Simulation summary

With GGA-PBEsol, we obtain for the double perovskite Ca2AlNbO6(010) surface (8.1 Å slab) a γ_surf of 1.5 J m⁻².
With HSE06 hybrid DFT, we obtain for orthorhombic TaRhNi2 (No. 38) a density of states N(E) averaged over approximately EF ± 0.4 eV of 0.287 states/eV per atom.
Calculations on a neutral oxygen vacancy (site 3 of 4) in monoclinic BaLaNiBiO6 (No. 8) (cell size N_atoms = 30) with GGA-PBEsol yield a largest local spin magnetic moment μ_spin of 0.696 μB.
Calculations on the tetragonal HfNbSn(001) surface (No. 139) (22.7 Å slab) with r2SCAN+rVV10 yield a density of states N(E) averaged over approximately EF ± 0.2 eV of 0.432 states/eV per atom.
Calculations on LiSc2Ni (P4/mmm) with r2SCAN meta-GGA yield a lattice parameter a of 3.190 angstrom, a c-axis lattice parameter of 7.405 angstrom, a density ρ of 3.428 g/cm³, a mean nearest-neighbour distance of 2.822 angstrom and a mean bond length at the Li site for 12-fold coordination of 3.161 angstrom.
Calculations on an arsenic substitutional on nitrogen in rhombohedral Hf6InN (No. 148) (substitution level 1/4) with r2SCAN meta-GGA yield a lattice parameter a of 8.530 angstrom, a c-axis lattice parameter of 7.741 angstrom, a ⟨d⟩ from the doped site to its 6 NNs of 2.522 angstrom and a ΔV/V (per-atom volumes) of 3.461 %.
Calculations on a calcium substitutional on magnesium (site 2 of 2) in orthorhombic ordered Mg0.75Cd0.125Zn0.125O (No. 65) (substitution level 1/12) with mBEEF yield a calculated widest gap in the density of states around EF of 2.635 eV and a calculated electronic gap between occupied and empty levels of 2.635 eV.
Calculations on a titanium substitutional on ruthenium in tetragonal YRuSi (No. 129) (substitution level 1/8) with r2SCAN meta-GGA yield an energy of substitution of 1.3 eV.